zinc aluminate spinel, neutral missing Al atom
functional: r2SCAN with the RPA's correction
RPA-corrected aluminum vacancy formation energy: 13.97 eV